Computed values

Formula & Space group & Functional & Result \\
\hline
La3AuGa3Ge2 & P-62m & r2SCAN & unscreened plasma energy of free electrons 2.83 eV; least unscreened plasma energy over polarisations 2.46 eV; lowest plasmon 13.45 eV; sunlight absorbed by an opaque piece 41 %; daylight through a 10 nm film 17 %; width of hyperbolic range 0.00 eV \\
InCrTe4 & C2/m & r2SCAN+rVV10 & elastic constant (C44) 27.9 GPa; elastic constant (C55) 22.9 GPa; elastic constant (C66) 4.8 GPa; elastic constant (C15) -10.2 GPa; elastic constant (C25) 6.4 GPa; elastic constant (C35) -7.4 GPa \\
gallium bismuth arsenide Ga$_8$BiAs$_7$ & F$\bar{4}$3m & r2SCAN & band centre from the valence band top (filled shells, Bi 6p) -2.55 eV; electrons per atom (filled shells, As 4s) 1.4; band centre from the valence band top (filled shells, As 4s) -11.28 eV; electrons per atom (filled shells, As 4p) 3.6; band centre from the valence band top (filled shells, As 4p) -3.35 eV \\
cesium cadmium plutonium selenide CsCdPuSe$_3$ & Cmcm & r2SCAN+rVV10 & calculated band gap 0.59 eV \\
Ca2SiTe4 & Pnma & r2SCAN+rVV10 & electrons per atom (filled shells, Si 3p) 2.5; electrons per atom (filled shells, Te 5s) 1.8; band centre from the valence band top (filled shells, Te 5s) -10.24 eV; electrons per atom (filled shells, Te 5p) 4.8; band centre from the valence band top (filled shells, Te 5p) -1.56 eV \\
MnCu$_4$Au intermetallic & Pmmm & r2SCAN & resistivity times mean free path along worst axis 22.1 ×10⁻¹⁶ Ω m² \\
BaCa2F8 & C2/m & r2SCAN & mean Bader charge (Ba) 1.75 e; mean Bader charge (Ca) 1.67 e; mean Bader charge (F) -0.64 e \\
La$_4$CTe$_2$S & P2/m & r2SCAN+rVV10 & mean Bader charge (La) 1.56 e; mean Bader charge (C) -2.11 e; mean Bader charge (Te) -1.30 e; mean Bader charge (S) -1.53 e \\